DFT results

At the r2SCAN with spin–orbit coupling level, electron carriers in tetragonal Cd<sub>2</sub>SnGeAs<sub>4</sub> (I-4) (remark: The undoped crystal's own electrons and holes change the coefficient by 10 μV/K or more up to 10¹⁸ per cm³ at 600 K and up to 10¹⁸ at 900 K, and the second set's often at heavier doping and lower temperature too. Those values hang on the gap, and on giving electrons and holes the same relaxation time. r2SCAN usually makes a gap too narrow. HSE06 gives these bands a gap of 0.39 eV) shows a thermoelectric power at 900 K and a carrier density of 1e+18 cm⁻³ of -75 μV/K and a thermoelectric power at 900 K and a carrier density of 1e+19 cm⁻³ of -94 μV/K. According to r2SCAN, epsilon-Zn(OH)<sub>2</sub> has a lattice vibrational free energy at 50 K of 164 meV per atom, a lattice vibrational free energy at 100 K of 163 meV per atom, a lattice vibrational free energy at 200 K of 155 meV per atom, a lattice vibrational free energy at 298 K of 143 meV per atom, a lattice vibrational free energy at 600 K of 77 meV per atom and a lattice vibrational free energy at 1000 K of -55 meV per atom.